amorphous HfO2 with 6.7 F/nm², reaction Hf* + 4 F* + SiI4(g) → Hf vacancy + HfF3I(g) + SiFI3(g) at a top Hf atom (originally bonded to 5 F and 1 O), 1.19 nm² surface cell / ωB97M-V//r2SCAN+rVV10 (remark: r2SCAN+rVV10 missed its lab check on which materials etch; one patch of a glass that a learned potential made; the surface is metastable, as it has a lower form) / overall reaction energy per removed atom: 4.23 eV
ZrSi2 [Cmcm], Ti on Si's site, the 4c Si site whose nearest neighbor is Si at 2.60 Å / PBEsol (remark: it's magnetic in only some functionals) / Ti defect site moment along the supercell's total magnetic moment: 0.00 Bohr magnetons
C2H6 adsorbed on hydroxylated monoclinic ZrO2(-111), with 4.5 bridging OH per nm², coverage 0.75 per nm², intact / r2SCAN+rVV10 / shortest H-Zr bond length between adsorbate and surface: 2.69 Å / largest change in carbon-hydrogen bond length on adsorption: 0.006 Å / largest change in C–C bond distance upon adsorption: 0.000 Å
methylated amorphous SiO2 (a model of SiOCH), with 2.8 Si-CH3 and 1.4 OH per nm², reaction Ru(dmbd)(CO)3 → Ru(dmbd)(CO)2* + CO (Ru(dmbd)(CO)3 = tricarbonyl(2,3-dimethylbutadiene)ruthenium) at a full inhibitor layer of acetic acid (bound by AcOH + OH* → C2H3O2* + H2O; 0.7 per nm²), 1.45 nm² cell / ωB97M-V//r2SCAN+rVV10 (remark: not checked against measurements; one patch of a glass that a learned potential made; the slab may have a lower form) / reaction energy with the products still adsorbed, referenced to the separated reactants: 0.64 eV / reaction energy between isolated reactants and isolated products: 0.89 eV
hexagonal Ru [P6_3/mmc, no. 194], freestanding 0.68 nm (11-20) film, 5-layer slab / PBEsol on rescaled r2SCAN geometries (remark: functionals differ widely on its moments) / Fermi-level DOS per atom: 1.40 states/(eV atom)
amorphous In-Ga-Zn-O (In:Ga:Zn = 1:1:2), O atom (neighbours Ga at 1.83 Å (which has 4 O), Zn at 1.89 Å (4 O), Zn at 1.95 Å (4 O)), non-defective cell, melt-quench realization 1, spectrum broadened by 1 eV, photon energies calibrated using the experimental ZnO peak / r2SCAN with a full core hole (remark: such values missed their lab check; a learned potential made the glass) / O K-edge absorption threshold (taken at a cross-section of 0.25 Mb): 532.38 eV / O K-edge XAS intensity-weighted average energy (IWAE, 528–548 eV): 538.58 eV / O K-edge XANES peak energy (peak 1 of 4): 534.5 eV / position of the 2nd of 4 oxygen K-edge absorption peaks: 536.2 eV / O K-edge photoabsorption peak location (no. 3 of 4): 541.7 eV / photon energy of the 4th of 4 absorption maxima at the oxygen K edge: 546.0 eV
Si, osmium interstitial (Os_{i}), q = 0, S = 1, ~Td / DD-PBE0 on HSE06 geometries / total net spin on osmium atoms: 0.70 electrons / total net spin on silicon atoms: 1.30 electrons
near-interface Si dangling-bond defect backed by one Si and two O in SiO2 on Si(001) (model 2), 0.9 Å into the amorphous SiO2 from interface 1, total charge 0, reaction: Si• + NH3 → Si-NH2 + H / LC-ωPBE (remark: one path at one site in one model; the bonds that change differ from those named; the released atom ends up bonded, not free; not checked against measurements) / transition-state energy relative to the isolated neutral dangling bond and gas-phase NH3: 0.82 eV
(112) symmetric tilt grain boundary about the [1-10] axis in θ-CuAl2, with P replacing Al, boundary loaded with 1.21 solute atoms per nm² / r2SCAN (remark: may include another fault beside the boundary; a lower structure may exist) / nearest-neighbor P-Cu distance (shortest): 2.33 Å / nearest-neighbor P-Al distance (shortest): 2.35 Å / grain boundary expansion relative to the clean boundary, measured along the boundary normal: -0.01 Å
amorphous InGaZnO4 (cooled at 270 K/ps), O atom (of a hydroxyl; neighbours Ga at 1.85 Å (which has 4 O), In at 2.21 Å (5 O); H at 0.967 Å; 0.97 Å from the defect) at interstitial H (charge +1; as a hydroxyl; nearest metals Ga at 2.5 Å, In at 2.7 Å, Zn at 3.0 Å, In at 3.2 Å and Ga at 3.6 Å) / LAK on r2SCAN geometries (remark: such values missed their lab check; a learned potential made the glass; the sign means little, as η is near 1) / ¹⁷O C_Q: -7.04 MHz / quadrupolar asymmetry: 0.93
reaction of SiF4 with HI to form SiF3I and HF in the gas phase / transition-state theory with Eckart tunneling on ωB97M-V//ωB97X-D3(BJ) (remark: this method missed its lab check on rates) / common logarithm of the high-pressure limiting rate coefficient in cm³ molecule⁻¹ s⁻¹ at 100 °C: -37.2 / common logarithm of the high-pressure limiting rate coefficient in cm³ molecule⁻¹ s⁻¹ at 200 °C: -32.0 / common logarithm of the high-pressure limiting rate coefficient in cm³ molecule⁻¹ s⁻¹ at 300 °C: -28.5 / common logarithm of the high-pressure limiting rate coefficient in cm³ molecule⁻¹ s⁻¹ at 400 °C: -26.0
dissociative electron ionisation of an isolated BCl2Br molecule giving neutral BClBr, Cl⁺ and 2 outgoing electrons / ωB97M-V//ωB97X-D3(BJ) (remark: not checked against measurements) / thermochemical threshold Eth(0 K): 18.13 eV